First-principles data

When dangling bond on a silicon atom with two Si and one O nearest neighbors, in the vicinity of the Al$_2$O$_3$/Si(001) interface (0.6 Å into the Si from interface 2, the lower (001) face of Si against Al2O3, total charge 0, reaction: Si• + HCl → Si-Cl + H) is calculated with HISS (remark: one path at one site in one model; the released atom ends up bonded, not free; an end point may not be fully relaxed; more than one step, with one saddle converged; not checked against measurements), the apparent reaction barrier measured from the isolated neutral dangling bond and gaseous HCl is 1.01 eV.
When a gallium dangling bond back-bonded to three nitrogen atoms near the interface of SiO$_2$ on polar Al$_{0.25}$Ga$_{0.75}$N faces (0.6 Å into the Al0.25Ga0.75N from interface 1, the metal face, (0001), of Al0.25Ga0.75N against SiO2, total charge 0, reaction: among the atoms of Ga• + HCl, a step that breaks Ga-Cl, Ga-H, Ga-O and Cl-H and forms Al-Cl and O-H) is calculated with LC-ωPBE (remark: one path at one site in one model; a more direct path may be much lower; not checked against measurements), the apparent reaction barrier measured from the isolated neutral dangling bond and gaseous HCl is -0.19 eV.